At the r2SCAN level, LiNiAl$_2$ [Fm-3m, no. 225] shows a mean ε2 of the transitions between bands from 800 to 2500 nm of 8.0, a mean absorption of a small sphere in water from 700 to 1350 nm of 14.4 μm² per μm³ and a mean absorption of a small sphere in water from 400 to 700 nm of 9.5 μm² per μm³.
According to r2SCAN, Na$_7$Pd$_4$As [P4/mmm, no. 123] has a mean ε2 of the transitions between bands from 800 to 2500 nm of 15.1, a mean absorption of a small sphere in water from 700 to 1350 nm of 8.1 μm² per μm³ and a mean absorption of a small sphere in water from 400 to 700 nm of 55.3 μm² per μm³.
At the r2SCAN level, SrHf$_3$S$_6$ [C2/m, no. 12] shows a mean ε2 of the transitions between bands from 800 to 2500 nm of 0.1, a mean absorption of a small sphere in water from 700 to 1350 nm of 21.7 μm² per μm³ and a mean absorption of a small sphere in water from 400 to 700 nm of 3.0 μm² per μm³.
According to r2SCAN, CaZrS$_2$ [R-3m, no. 166] has a mean ε2 of the transitions between bands from 800 to 2500 nm of 2.6, a mean absorption of a small sphere in water from 700 to 1350 nm of 9.4 μm² per μm³ and a mean absorption of a small sphere in water from 400 to 700 nm of 40.7 μm² per μm³.
At the r2SCAN level, Ca$_3$GaN [Pm-3m, no. 221] shows a mean ε2 of the transitions between bands from 800 to 2500 nm of 8.7, a mean absorption of a small sphere in water from 700 to 1350 nm of 19.7 μm² per μm³ and a mean absorption of a small sphere in water from 400 to 700 nm of 18.7 μm² per μm³.
At the r2SCAN level, ScGa$_3$Al$_2$ [P4mm, no. 99] shows a mean ε2 of the transitions between bands from 800 to 2500 nm of 73.7, a mean absorption of a small sphere in water from 700 to 1350 nm of 2.3 μm² per μm³ and a mean absorption of a small sphere in water from 400 to 700 nm of 7.0 μm² per μm³.
At the r2SCAN level, ZrSiSe [P4/nmm] shows a mean ε2 of the transitions between bands from 800 to 2500 nm of 22.3, a mean absorption of a small sphere in water from 700 to 1350 nm of 7.3 μm² per μm³ and a mean absorption of a small sphere in water from 400 to 700 nm of 10.9 μm² per μm³.
According to r2SCAN, CaHfRh$_2$ [Fm-3m, no. 225] has a mean ε2 of the transitions between bands from 800 to 2500 nm of 33.7, a mean absorption of a small sphere in water from 700 to 1350 nm of 6.1 μm² per μm³ and a mean absorption of a small sphere in water from 400 to 700 nm of 23.5 μm² per μm³.
At the r2SCAN level, SrPd2Al2 [I4/mmm] shows a mean ε2 of the transitions between bands from 800 to 2500 nm of 39.3, a mean absorption of a small sphere in water from 700 to 1350 nm of 2.4 μm² per μm³ and a mean absorption of a small sphere in water from 400 to 700 nm of 36.8 μm² per μm³.
According to r2SCAN, SrNi$_2$Ge$_2$ [I4/mmm, no. 139] has a mean ε2 of the transitions between bands from 800 to 2500 nm of 14.7, a mean absorption of a small sphere in water from 700 to 1350 nm of 10.9 μm² per μm³ and a mean absorption of a small sphere in water from 400 to 700 nm of 21.8 μm² per μm³.
According to r2SCAN, KLi$_2$Pd$_2$ [P4/nmm, no. 129] has a mean ε2 of the transitions between bands from 800 to 2500 nm of 7.6, a mean absorption of a small sphere in water from 700 to 1350 nm of 12.8 μm² per μm³ and a mean absorption of a small sphere in water from 400 to 700 nm of 47.2 μm² per μm³.
At the r2SCAN level, Th7Ru3 [P63mc] shows a mean ε2 of the transitions between bands from 800 to 2500 nm of 77.1, a mean absorption of a small sphere in water from 700 to 1350 nm of 2.9 μm² per μm³ and a mean absorption of a small sphere in water from 400 to 700 nm of 12.7 μm² per μm³.